Simulation summary

Formula & Space group & System & Theory & Remark & Work function φ [eV] \\
\hline
Y₂Ta₂C₃ & C2/m, No. 12 & (001) slab, 16.3 Å film & OFR2 & - & 3.8 \\
Zr3RhN & - & (110) film, about 9 Å thick (on the ordered crystal's own axes), with Hf for the outermost Zr & hybrid DFT (HSE06) & doubtful: this k-mesh is coarse for a metal & 3.4 \\
BaIrIn₂ & Cmcm, No. 63 & (001) slab, 12.1 Å film & DFT (r2SCAN) & - & 3.5 \\
WCo₃Al₂ & P4/mmm, No. 123 & (110) slab, 7.7 Å film & hybrid DFT (HSE06) & - & 4.7 \\
MgHf2Zr & P4mm & (110) surface, 6.6 Å film & DFT (PBEsol) & - & 3.7 \\
TaMo₂C & P6₃/mmc, No. 194 & (112̄0) slab, 4.5 Å film & DFT (r2SCAN) & - & 3.9 \\
LiYbPb & P6̄m2, No. 187 & (112̄0) slab, 7.3 Å film & hybrid DFT (HSE06) & - & 3.6 \\
Pd₅CuGa₆ & Cmmm, No. 65 & (010) slab, 19.5 Å film & SOGGA & - & 4.7 \\